{"compound": "ordered Mg0.4Zn0.6S0.8Te0.2", "space_group": "R3m", "system": "biaxially strained by -0.75% in the (0001) plane", "method": "HSE", "remark": "without LO-TO splitting", "highest optical phonon frequency at Γ [1/cm]": 403}
{"compound": "Mo-W-Ru-Ni compound Mo2WRu3Ni6", "space_group": "C2/m", "system": "biaxially strained by -1.2% in the (001) plane", "method": "PET-OMat-S (machine-learned potential)", "remark": "without LO-TO splitting", "highest optical phonon frequency at Γ [1/cm]": 260}
{"compound": "tin selenide SnSe2", "space_group": "I-42d", "system": "uniaxially strained by -3% along [110]", "method": "PET-OMat-S (machine-learned potential)", "remark": "without LO-TO splitting", "highest optical phonon frequency at Γ [1/cm]": 231}
{"compound": "ordered Mg0.5Cd0.25Zn0.25Te", "space_group": "Cm", "system": "under uniaxial strain of +1.5% in the [010] direction, other dimensions fixed", "method": "GGA-PBEsol", "remark": "without LO-TO splitting", "highest optical phonon frequency at Γ [1/cm]": 258}
{"compound": "ordered AlSb0.25As0.75", "space_group": "P2_1", "method": "PET-OMAD-S+D3(BJ) (machine-learned potential)", "remark": "without LO-TO splitting", "highest optical phonon frequency at Γ [1/cm]": 352}
{"compound": "Hf3TiO8", "space_group": "C2/m", "method": "r2SCAN+D3(BJ)", "remark": "without LO-TO splitting", "highest optical phonon frequency at Γ [1/cm]": 813}
{"compound": "Sc-Pd-Li-Au compound Sc2Pd2LiAu", "space_group": "Amm2", "method": "GGA-PBEsol", "remark": "without LO-TO splitting", "highest optical phonon frequency at Γ [1/cm]": 420}
{"compound": "tungsten iron silicide WFe3Si2", "space_group": "P4/mmm", "system": "under uniaxial strain of +1.5% in the [100] direction, other dimensions fixed", "method": "HSE12", "remark": "without LO-TO splitting", "highest optical phonon frequency at Γ [1/cm]": 463}
{"compound": "cesium gold iodide Cs3AuI2", "space_group": "I4/mmm", "method": "PET-MAD-S 1.6 (machine-learned potential)", "remark": "without LO-TO splitting", "highest optical phonon frequency at Γ [1/cm]": 72}
{"compound": "Nb-Tl compound Nb8Tl", "space_group": "Fmmm", "method": "GFN1-xTB (tight binding)", "remark": "doubtful: it relaxed to a cell whose proportions differ from the given one's by over 8%; without LO-TO splitting", "highest optical phonon frequency at Γ [1/cm]": 182}
{"compound": "PbCdSTe", "space_group": "Cm", "method": "r²SCAN", "remark": "without LO-TO splitting", "highest optical phonon frequency at Γ [1/cm]": 230}
{"compound": "Y-Co-Rh-Pb compound Y2Co2RhPb", "space_group": "C2/m", "method": "PET-OMat-S (machine-learned potential)", "remark": "without LO-TO splitting", "highest optical phonon frequency at Γ [1/cm]": 263}
{"compound": "In3Ga4NAs6", "space_group": "Cm", "method": "r²SCAN", "remark": "without LO-TO splitting", "highest optical phonon frequency at Γ [1/cm]": 538}
{"compound": "beryllium mercury magnesium telluride BeHgMgTe3", "space_group": "Imm2", "method": "revPBE0", "remark": "without LO-TO splitting", "highest optical phonon frequency at Γ [1/cm]": 435}
{"compound": "LaPd4Al3", "space_group": "R-3m", "method": "SG4", "remark": "without LO-TO splitting", "highest optical phonon frequency at Γ [1/cm]": 342}
{"compound": "ordered BiTe0.5S0.5", "space_group": "R3m", "method": "GGA-PBEsol", "remark": "without LO-TO splitting", "highest optical phonon frequency at Γ [1/cm]": 154}
{"compound": "CaLa2SnO6", "space_group": "R3", "system": "on the lattice of PbLa2SnO6", "method": "GGA-PBEsol", "remark": "without LO-TO splitting", "highest optical phonon frequency at Γ [1/cm]": 521}
{"compound": "Hf5Pd3", "space_group": "P4/mmm", "system": "on the lattice of Hf5Ni3", "method": "SevenNet-0 (machine-learned potential)", "remark": "without LO-TO splitting", "highest optical phonon frequency at Γ [1/cm]": 157}
{"compound": "TiCr2", "space_group": "Fd-3m", "method": "DFT-LDA", "remark": "without LO-TO splitting", "highest optical phonon frequency at Γ [1/cm]": 443}
{"compound": "CuAsN2", "space_group": "I-42d", "method": "GGA-PBEsol", "remark": "without LO-TO splitting", "highest optical phonon frequency at Γ [1/cm]": 704}
{"compound": "chalcopyrite CdSnP2", "space_group": "I-42d", "method": "HSE", "remark": "without LO-TO splitting", "highest optical phonon frequency at Γ [1/cm]": 353}
{"compound": "Ta-V-Ga compound TaVGa", "space_group": "Imma", "system": "biaxially strained by -1% in the (100) plane", "method": "HSE", "remark": "without LO-TO splitting", "highest optical phonon frequency at Γ [1/cm]": 418}
{"compound": "Hg2Te2Se3S", "space_group": "Cm", "system": "-0.75% biaxial strain in the (001) plane", "method": "r2SCAN+D3(BJ)", "remark": "without LO-TO splitting", "highest optical phonon frequency at Γ [1/cm]": 305}
{"compound": "Sr2ScO3H", "space_group": "I4mm", "method": "MACE-MPA-0 (machine-learned potential)", "remark": "without LO-TO splitting", "highest optical phonon frequency at Γ [1/cm]": 990}
{"compound": "InGa2AlAs4", "space_group": "I-4", "method": "HSE", "remark": "without LO-TO splitting", "highest optical phonon frequency at Γ [1/cm]": 347}
{"compound": "ordered SrGaAlTe0.5S3.5", "space_group": "Cm", "system": "uniaxially strained by -2.4% along [100]", "method": "r²SCAN", "remark": "without LO-TO splitting", "highest optical phonon frequency at Γ [1/cm]": 467}
{"compound": "BaCdOTe", "space_group": "P6_3mc", "method": "r²SCAN", "remark": "without LO-TO splitting", "highest optical phonon frequency at Γ [1/cm]": 496}
{"compound": "C7Ge4Si", "space_group": "P3m1", "method": "PET-OMat-S (machine-learned potential)", "remark": "without LO-TO splitting", "highest optical phonon frequency at Γ [1/cm]": 1122}
{"compound": "Ag2HgGeS3Se", "space_group": "Cm", "method": "GGA-PBEsol", "remark": "without LO-TO splitting", "highest optical phonon frequency at Γ [1/cm]": 358}
{"compound": "B2 IrAl", "space_group": "Pm-3m", "system": "biaxially strained by +1.5% in the (110) plane", "method": "GGA-PBEsol", "remark": "without LO-TO splitting", "highest optical phonon frequency at Γ [1/cm]": 300}
{"compound": "W2Nb", "space_group": "Cmcm", "method": "GGA-PBEsol", "remark": "without LO-TO splitting", "highest optical phonon frequency at Γ [1/cm]": 261}
{"compound": "calcium zirconium hafnium oxide CaZrHf2O7", "space_group": "C2", "method": "r²SCAN", "remark": "without LO-TO splitting", "highest optical phonon frequency at Γ [1/cm]": 847}